Computed values

## Er5Pd2In4 [Pbam]
r2SCAN results
avg. Bader vol. (Er): 17.6 Å^3
avg. Bader vol. (Pd): 24.9 Å^3
avg. Bader vol. (In): 30.3 Å^3

## SrLaCuOsO6 [P1]
r2SCAN+U results
avg. Bader vol. (Sr): 15.6 Å^3
avg. Bader vol. (La): 17.9 Å^3
avg. Bader vol. (Cu): 8.7 Å^3
avg. Bader vol. (Os): 10.4 Å^3
avg. Bader vol. (O): 12.0 Å^3

## CsNaZrSe3 [Cmcm]
r2SCAN+rVV10 results
avg. Bader vol. (Cs): 41.4 Å^3
avg. Bader vol. (Na): 9.6 Å^3
avg. Bader vol. (Zr): 14.8 Å^3
avg. Bader vol. (Se): 42.3 Å^3

## NbMo6Cr [Amm2]
r2SCAN results
avg. Bader vol. (Nb): 14.2 Å^3
avg. Bader vol. (Mo): 16.2 Å^3
avg. Bader vol. (Cr): 12.4 Å^3

## C15H13F [Cc]
r2SCAN+rVV10 results
avg. Bader vol. (C): 10.9 Å^3
avg. Bader vol. (H): 6.7 Å^3
avg. Bader vol. (F): 14.6 Å^3

## CsCuBrCl [Cmcm]
r2SCAN+rVV10 results
avg. Bader vol. (Cs): 35.9 Å^3
avg. Bader vol. (Cu): 15.9 Å^3
avg. Bader vol. (Br): 37.7 Å^3
avg. Bader vol. (Cl): 28.1 Å^3

## Ba4Ga6O12S [I-43m]
r2SCAN results
avg. Bader vol. (Ba): 28.8 Å^3
avg. Bader vol. (Ga): 9.5 Å^3
avg. Bader vol. (O): 18.5 Å^3
avg. Bader vol. (S): 51.6 Å^3

## KTlTeSe4 [Cm]
r2SCAN+rVV10 results
avg. Bader vol. (K): 20.9 Å^3
avg. Bader vol. (Tl): 30.3 Å^3
avg. Bader vol. (Te): 32.2 Å^3
avg. Bader vol. (Se): 30.5 Å^3